Calculated properties

GGA-PBEsol run on Mg4Ga4P3N (I4mm) finished: volume = 17.5 Å³/atom
optB88-vdW run on IrLiRb₂I₆ (P3̄m1, #164), at 4 GPa finished: volume = 32.1 Å³/atom
HSE06 run on TiLuNO₂ (I2₁2₁2₁, #24) finished: volume = 11.2 Å³/atom
HSE06 run on BiSr₂SbO₆ (R3̄, #148) finished: volume = 14.7 Å³/atom
r²SCAN+rVV10 run on Cs2Ni2CoS4 (Fmmm) finished: volume = 23.6 Å³/atom
LDA run on InBr₂I (P1̄, #2), at 2 GPa finished: volume = 29.3 Å³/atom
GGA-PBEsol run on IrRu (P3m1, #156) finished: volume = 13.7 Å³/atom
SCAN run on ordered Sr₀.₂₅Ca₀.₇₅S (P4/mmm, #123) finished: volume = 24.3 Å³/atom
GGA-PBEsol run on In₂LaRbBr₆ (R3, #146) finished: volume = 39.8 Å³/atom
MS1 run on NbCrBa₂S₆ (Fm3̄m, #225) (remark: not the ground state) finished: volume = 22.7 Å³/atom
rVV10 run on Zr₃TiSSe₇ (P3m1, #156) finished: volume = 24.8 Å³/atom
PET-MAD-S 1.6 (machine-learned potential) run on ordered KCl₀.₅Br₀.₅ (P4/mmm, #123) finished: volume = 33.7 Å³/atom
GGA-PBEsol run on Zn₂HgMg₂O₅ (R3m, #160) finished: volume = 12.7 Å³/atom
TM run on InZn₂AgSe₄ (I4̄2m, #121) finished: volume = 24.8 Å³/atom
TM run on ScCu4In (F-43m) finished: volume = 14.1 Å³/atom
MS1 run on CsPSSe₂ (Immm, #71), uniaxial strain ∥ [100]: -1.6% finished: volume = 36.3 Å³/atom